PBE+U run on tetragonal Ba₂MnO₆Ta (space group I4/mmm) finished: volume = 13.7 A^3/atom